PET-OMat-S (machine-learned potential) predicts that substitutional S on the Te site in stannite Cu$_{2}$HgSiTe$_{4}$ (I-42m) (1/16 substitution) has a ΔE$_{sub}$ of -0.30 eV.